Calculated properties

gas-phase DI channel e⁻ + SiH(NH2) → 2e⁻ + Si(NH2)⁺ + H by PBE0-D3(BJ)//ωB97X-D3(BJ) (remark: not checked against measurements) => thermochemical onset at 0 K 10.00 eV
C (Fd-3m), vacancy of C next to a vacancy of C, charge 0, spin 1, about C2 symmetry, nucleus: C with 4 C at 1.53 to 1.55 Å, 2.43 Å from the atom with the most spin, mean of 6 alike by PBEsol on HSE06 geometries (remark: the ground state is unsure; may be spin-contaminated) => ¹³C isotropic hyperfine parameter a_iso 8.71 MHz, anisotropic ¹³C HFC A_aniso (A∥ = A_iso + 2A_aniso) 1.19 MHz, net spin within the atom's Voronoi cell 0.018 electrons
In-Ga-Zn oxide (amorphous, 1:2:1 metal atomic ratio), Ga atom (bonded to 5 O; 4.00 Å from the defect) at interstitial H (charge +1; as a hydroxyl; nearest metals Ga at 2.3 Å, Zn at 2.4 Å, Ga at 2.5 Å, Zn at 2.7 Å and Ga at 2.9 Å) by r²SCAN (remark: such values missed their lab check; a learned potential made the glass) => ⁷¹Ga quadrupolar coupling constant C_Q 12.8 MHz, η (EFG) 0.76
reaction Ru(C2H5)Cp(CO)2* + O* → Ru(cyclo[CCHCHCHCH])(C2H5)(CO)2* + OH* on Ru(10-15) by rev-vdW-DF2 (remark: this method missed its lab check) => energy barrier measured from the isolated adsorbed reactants 1.36 eV
AlN(10-10), with one NH2 on each top Al and one H on each top N, surface N atom (bonded to 3 Al, and to Al of the adsorbate; 1.7 Å below the adsorbate-free surface's top heavy atom) beside the adsorbed product of the step N-AlMe(OiPr)* + NH3 → N-Al(NH2)(OiPr)* + CH4 (earlier: AlMe2(OiPr) monomer binds at N-H and loses Me as CH4), coverage 1.08 per nm² by HSE06 ΔSCF on r2SCAN+rVV10 geometries (remark: its lab check passed, but had no case like this; the product may have lower forms) => N 1s core-electron binding energy (CEBE) from the adsorbate-free substrate's vacuum level on a scale anchored to one measured line 401.06 eV, ΔEB(N 1s) relative to the substrate line 0.12 eV
GaN (gallium(III) nitride), vacancy–boron complex (V_{N}–B_{Ga}), charge +3, atom: B with 3 N at 1.52 to 1.53 Å, part of the defect by HSE06 ΔSCF on r2SCAN geometries (remark: such values missed their lab check, which had only other elements) => B 1s core-level binding energy shift relative to substitutional B on the Ga site in charge state 0 1.01 eV
low-density non-crystalline InGaZnO4 (mass density 5.53 g/cm³), Ga atom (bonded to 4 O; 3.95 Å from the defect) at interstitial H (charge +1; as a hydroxyl; nearest metals In at 2.6 Å, In at 2.7 Å, Zn at 2.8 Å, Zn at 3.0 Å and In at 3.1 Å) by LAK on r2SCAN geometries (remark: such values missed their lab check; a learned potential made the glass) => ⁷¹Ga quadrupolar coupling constant C_Q -21.3 MHz
In-Ga-Zn oxide (amorphous, 10:1:1 metal atomic ratio), In atom (bonded to 5 O at 2.08 to 2.23 Å) (the lower in coupling of 2 such), non-defective cell, melt-quench realization 4 by r²SCAN (remark: such values missed their lab check, which had only other elements; a learned potential made the glass) => ¹¹⁵In nuclear quadrupole coupling constant (C_Q) -181 MHz, η (EFG) 0.70
BF3 adsorbed on Si(100)-(2×1), with one NH2 and one H on each dimer, and every NH2 on the same side of the row, coverage 0.85 per nm², intact by r2SCAN+rVV10 => q_ads (Bader, net) -0.13 e, vacuum level shift upon adsorption 0.25 eV
bare W(110) surface, reaction Mo(PhEt)2 → C16H19Mo* + H* (by C-H scission; Mo(PhEt)2 = bis(ethylbenzene)molybdenum) at a full inhibitor layer of (dimethylamino)trimethylsilane (bound by SiMe3(NMe2) → SiC5H14N* + ½ H2; 2.0 per nm²), 1.48 nm² supercell by r2SCAN+rVV10 (remark: an unconfirmed saddle; other bonds change too; the inhibitors move aside, over an unknown barrier) => Bader atomic charge of the W atom taking part in the reaction, at the transition state 0.43 e, Bader atomic charge of the C atom taking part in the reaction, at the transition state -0.53 e, Bader atomic charge of the H atom taking part in the reaction, at the transition state -0.20 e
gaseous Ta(OEt)5⁺, doublet, cation of: pentaethoxotantalum by ωB97X-D3(BJ) => Hirshfeld charge on Ta 0.90 e, least positive Hirshfeld charge on one ethoxo ligand -0.06 e, most positive Hirshfeld charge on one ethoxo ligand 0.26 e, Hirshfeld atomic spin population of tantalum 0.01, lowest Hirshfeld spin population on one ethoxo ligand 0.00, highest Hirshfeld spin population on one ethoxo ligand 0.95
gas-phase reaction BH2I → BH + HI by PBE0-D3(BJ) (remark: not checked against measurements) => heat of reaction at 298 K (ΔH, negative if exothermic) 436.7 kJ/mol, reaction entropy at 298 K and 1 bar 124 J/(mol K)
the gas-phase dissociation CoCl(CO)3⁺ → CoCl(CO)2⁺ + CO by ωB97M-V//ωB97X-D3(BJ) (remark: not checked against measurements; far from the other functionals; a ground state's spin is unsure) => E_diss at 0 K 1.04 eV
R3m InGaZnO4 with 25% of the Zn atoms replaced by Si (3.1×10²¹ cm⁻³), crystalline, Ga and Zn in distinct layers, ordered neutral dopants, lattice constants fixed at pristine r2SCAN values, SOC neglected by TASK on r2SCAN geometries (remark: the same calculation in HSE06 missed its lab check) => optical effective mass of the conduction electrons 0.857 m_e, unscreened free-carrier plasma energy 3.14 eV
In-Ga-Zn oxide (amorphous, 2:1:2 metal atomic ratio), O atom (bonded to 2 In and 1 Ga at 1.88 to 2.15 Å), non-defective cell, melt-quench realization 1 by HSE06 on r2SCAN geometries (remark: such values missed their lab check; a learned potential made the glass) => oxygen-17 quadrupolar coupling C_Q 4.27 MHz
HfN (hafnium mononitride) (#225), cobalt-for-hafnium substitution (Co_{Hf}) by optB86b-vdW on r2SCAN geometries (remark: not checked against measurements) => dissolution energy of Co with elemental bulk Co and Hf as reference states 3.56 eV
Cl_O in amorphous In-Ga oxide (In:Ga = 3:1), for EF at the conduction band minimum and ½Cl2 and ½O2 reservoirs, at the oxygen site formerly bound to gallium at 1.84 and 1.98 Å and indium at 2.24 and 2.43 Å by HISS (remark: a learned potential made the glass; not checked against measurements; one site in one model; includes a lasting rearrangement of the glass) => E_f (q = +1) 2.07 eV, E_f (q = -1) 2.55 eV
AsCl2Br → AsCl2 + Br (gas phase) by B2GP-PLYP-D3(BJ)//ωB97X-D3(BJ) (remark: not checked against measurements) => bond dissociation energy at 0 K 2.56 eV
amorphous In-Ga-Zn oxide (In:Ga:Zn = 3:1:2), O atom (bonded to 1 In and 3 Zn at 1.91 to 2.28 Å), defect-free, quenched sample 2 by r2SCAN with semicore states (remark: such values missed their lab check; a learned potential made the glass; the sign means little, as η is near 1) => oxygen-17 quadrupolar coupling C_Q -2.19 MHz
an O vacancy in amorphous In-Zn oxide (In:Zn = 1:2), Fermi level at the conduction band minimum, against ½O2 by DD-PBE0 (remark: a learned potential made the glass; not checked against measurements) => root-mean-square deviation of the formation energy from its site average, charge +2 0.67 eV
gaseous Hf(GeH3)Cl3, name: trichloro(germyl)hafnium by ωB97X-D3(BJ) => Hirshfeld charge on Hf 0.60 e, Hirshfeld charge on the germyl ligand -0.12 e, Hirshfeld partial charge on each chlorine atom -0.16 e
TlBi2 (#191), cell and coordinates from the r²SCAN meta-GGA by HSE06 (remark: without dispersion, so weakly bound layers or chains may lie too far apart; the lattice has imaginary phonons at 295 K in one or more functionals) => Fermi velocity averaged over the Fermi surface 13.8 ×10⁵ m/s
the reaction MoH(Cp)* → Mo(Cp)* + H* on Mo/N-terminated β-Mo2N(001) by optB88-vdW//rev-vdW-DF2 (remark: this method puts whole depositions too far uphill) => ΔE_rxn (species adsorbed separately) 0.29 eV
V_O + H near the interface of a-Al2O3 on a-InGaZn4O7, in the amorphous InGaZn4O7, 1.0 Å away from interface 1 by HSE06 (remark: one site in one model; a lower structure may be missing; the passivant doesn't stay bonded at the defect; includes a wider rearrangement of the stack; its depth differs with its charge; not checked against measurements) => Eb(H) referenced to H interstitial 6.9 Å inside a-InGaZn4O7, bound > 0, EF = EV of a-InGaZn4O7 -0.69 eV, H binding energy relative to interstitial H 6.9 Å into a-InGaZn4O7, positive if bound, EF at midgap of a-InGaZn4O7 -0.69 eV
interstitial O in amorphous In-Ga oxide (In:Ga = 2:1), at a site where it rests at charge 0 as a peroxide ion, with O bonded to In at 2.26 Å, In at 2.35 Å, and O bonded to Ga at 1.93 Å, In at 2.21 Å, In at 2.40 Å by DD-PBE0 (remark: a learned potential made the glass; not checked against measurements, and a related check on crystals missed; a single hole may be bound too weakly; one site in one model) => transition level ε(0/1-) measured down from the CBM 1.41 eV, transition level ε(0/1-) measured from the VBM 1.93 eV
slab model of the orthorhombic Pca21 HfO2 (011) surface (free-standing, 8 cation layers), polarization along c, 2 OH⁻ adsorbed on the positive surface and 2 H⁺ on the negative surface per 37 Å² cell by PBEsol on r2SCAN+rVV10 geometries (remark: not checked against measurements; includes the effect of the field from its faces' net charge; it may have no barrier to the lower form; only metastable) => surface excess energy per unit area relative to the parent crystal and gaseous H2O at 0 K, averaged over both sides 1.041 J/m², relative energy ΔE taking the bulk m-phase (P21/c) and isolated H2O at 0 K as zero 361.7 meV per cation
beta-Ga2O3 (C2/m), interstitial C, net spin 0 μB at charge 0 and 1 μB at charge -1, in a metastable form at charge 0 by HSE06 (remark: a lower electronic state was found; one vibration describes it poorly; from an extrapolated curve; such values missed their lab check) => electron–phonon coupling strength (Huang–Rhys factor) in charge state -1, from the geometry of charge state 0 90
the aqueous conversion of [SnCl(OH)(H2O)2] (seesaw, singlet) to [SnCl(OH)(H2O)] (trigonal pyramidal, singlet), balanced by liquid water by LC-ωPBE-D3(BJ)/SMD//B3LYP-D4 with no outer waters (remark: not checked against measurements) => standard ΔG at 25 °C -8.2 kJ/mol
silicon-doped HfO2, antipolar orthorhombic phase (Pbca), dopant concentration 6.25% of cation sites, on a (111) polar-phase template at +1% epitaxial strain, in its own energetically favored orientation, one Hf30Si2O64 quasirandom configuration by HSE06 on r2SCAN+rVV10 geometries (remark: not checked against measurements) => ΔE vs. polar Pca21 film 33.5 meV per formula unit
Ni (Fm-3m), Mo on Ni's site by PBEsol => local moment of the impurity atom -0.2 μ_B, defect-induced magnetic moment change ΔM -5.4 μ_B
bond scission in SiBrI2* yielding SiBrI* + I* on hexagonal MoSi2(10-11) terminated by Si atoms by harmonic transition-state theory on r2SCAN+rVV10//rev-vdW-DF2 (remark: the same calculation in rev-vdW-DF2 missed its lab check on barriers; the surface itself rearranges) => 200 °C forward rate constant, log10(k/s⁻¹) 11.5, 300 °C forward rate constant, log10(k/s⁻¹) 11.8, 400 °C forward rate constant, log10(k/s⁻¹) 11.9, log10 of the reverse rate constant in s⁻¹ at 300 °C, per site at unit coverages 3.0
SiHF adsorbed on the Si/Ti-terminated Ti5Si3(0001) surface by rev-vdW-DF2 (remark: the program warned about an electronic state) => total net Bader charge summed over the adsorbate atoms -0.95 e, change in work function due to adsorption of one adsorbate per 1.44 nm² 0.19 eV, harmonic ν_max of the adsorbate 1667 1/cm